Calculated properties

Q: What does r²SCAN+rVV10//rev-vdW-DF2 give for N<sub>2</sub>_ads on ruthenium (10-11) (remark: the same calculation in rev-vdW-DF2 missed its lab check on binding energies)?
A: The harmonic free energy of adsorption at 10 Pa (200 °C) is 0.13 eV, the harmonic free energy of adsorption at 10 Pa (300 °C) is 0.38 eV and the harmonic free energy of adsorption at 10 Pa (400 °C) is 0.62 eV.

Q: What does r²SCAN give for a Zn atom (bonded to 4 O; to 5 O without the defect; 3.59 Å from the defect) at an O vacancy holding one H (charge -1; as H on metal; the missing O was bonded to 1 In and 2 Ga; nearest metals Ga at 1.9 Å, In at 2.5 Å, Ga at 2.7 Å, In at 3.0 Å and In at 3.6 Å) in In-Ga-Zn oxide (amorphous, 1:2:1 metal atomic ratio) (remark: such values missed their lab check; a learned potential made the glass; metals trap two of the electrons, and in HSE06 such forms are almost never as stable as charge +1; includes a lasting rearrangement of the glass)?
A: The quadrupole coupling C_Q of ⁶⁷Zn is 36.2 MHz and the field-gradient asymmetry η is 0.45.

Q: What does RPBE//r²SCAN+rVV10 give for Cl adsorbed on clean GaAs(110), coverage 13.3 nm⁻² (cell area 1.35 nm²) (remark: a rebuilt layer, which a real surface needn't reach; r2SCAN+rVV10 missed its lab check on level shifts)?
A: The shift of the vacuum level from the unmodified surface (against the potential deep in the slab) is 1.94 eV.

Task: estimate the PBE0-D3(BJ)//ωB97X-D3(BJ) result for the reactant complex (RC) for MoOF<sub>4</sub> + SiF(OH)(OSiH<sub>3</sub>)<sub>2</sub> → MoO(OSiF(OSiH<sub>3</sub>)<sub>2</sub>)F<sub>3</sub> + HF in the gas phase (singlet; second reactant: a molecular model of a silanol beside a fluoride; surface modeled: silica) (remark: not checked against measurements).
Answer: enthalpy at 298 K relative to the separated reactants -64.3 kJ/mol

Q: What does HSE06 give for oxygen vacancy in amorphous Ga–Zn–O (Ga:Zn = 1:5) (28 electron-trapping sites sampled, Fermi level at the CBM) (remark: a learned potential made the glass; not checked against measurements)?
A: The share of sites whose stable charge is 0 is 89 % and the share of sites whose stable charge is +2 is 11 %.

Task: estimate the r²SCAN+rVV10//rev-vdW-DF2 result for CH<sub>2</sub>N* dissociation to CH<sub>2</sub>* + N* over the hexagonal MoSi<sub>2</sub>(10-11) surface with Si termination (remark: not checked against measurements).
Answer: reaction energy (each species adsorbed separately) -0.15 eV

Task: estimate the transition-state theory on r²SCAN+rVV10 result for the reaction P=O + NH3 → P(NH2)-OH of one molecule with one P=O bond in phosphosilicate glass with one P to eight Si (modelled as Si32P4O74) (at one 1.46 Å bond picked as typical, with the attacked P bonded to O at 1.46, O at 1.55, O at 1.57 and O at 1.57 Å, and the double bond's O to 1 P) (remark: not checked against measurements; the glass is a bond-switching model; other bonds change too; includes the molecule's move from another atom, where it may react more easily; no tunnelling or back reaction).
Answer: log10 of the prefactor in s⁻¹ (including the zero-point term, 25 °C) 15.5, log10 of the rate constant in s⁻¹ (once the molecule is beside the bond, 400 °C) -1.0, log10 of the prefactor in s⁻¹ (including the zero-point term, 400 °C) 14.2, log10 of the rate constant in s⁻¹ (once the molecule is beside the bond, 900 °C) 5.1 and log10 of the prefactor in s⁻¹ (including the zero-point term, 900 °C) 13.9

Q: What does CCSD(T) with measured sublimation enthalpies and rev-vdW-DF2's formation energy of the solid give for the reaction 31 NiCp2(g) + 12 SiCl4(g) + 55 H2(g) → Ni31Si12(s) + 62 CpH(g) + 48 HCl(g)?
A: The reaction enthalpy at 298 K is 9.64 eV.